Simulation summary

| crystal | symmetry | method | E_f [eV/atom] |
|---|---|---|---|
| In4Bi | P-3m1, No. 164 | LDA | 0.03 |